DFT results

- CH3NHCCH on θ-CuAl2(101), Al/Cu termination: rev-vdW-DF2 (remark: this method missed its lab check on binding energies) harmonic free energy of adsorption at 10 Pa (200 °C) -1.20 eV, harmonic free energy of adsorption at 10 Pa (300 °C) -0.91 eV, harmonic free energy of adsorption at 10 Pa (400 °C) -0.63 eV
- reaction Rh(Cp)* → Rh* + (Cp)* on Rh(100): rev-vdW-DF2 (remark: this method puts whole depositions too far uphill) reaction energy (each species adsorbed separately) -0.43 eV
- a-InGaO (In:Ga = 2:1), O atom (neighbours Ga at 1.80 Å (which has 4 O), Ga at 1.85 Å (4 O), In at 2.24 Å (6 O); 1.92 Å from the defect) at an O vacancy (charge +2; the missing O was bonded to 3 Ga; nearest metals Ga at 2.2 Å, Ga at 2.5 Å, Ga at 2.6 Å, Ga at 2.8 Å and Ga at 3.1 Å), broadened by 1 eV, energy scale aligned to the experimental peak of ZnO: r2SCAN with half a core hole (remark: not checked against measurements; a learned potential made the glass; the structure isn't a minimum in HSE06) peak cross-section of the O K-edge absorption (1st of 4 peaks) 1.13 Mb, peak cross-section of the O K-edge absorption (2nd of 4 peaks) 0.84 Mb, peak cross-section of the O K-edge absorption (3rd of 4 peaks) 0.58 Mb, peak cross-section of the O K-edge absorption (4th of 4 peaks) 0.51 Mb
- O vacancy with added 2 H near the interface of Hf0.5Zr0.5O2/SiO2 on Si(001), at 0.1 Å from interface 2 into a-Hf0.5Zr0.5O2 (first SiO2/a-Hf0.5Zr0.5O2 interface): hybrid DFT (HSE06) (remark: one site in one model) net spin moment (charge state +2) 0.00 μB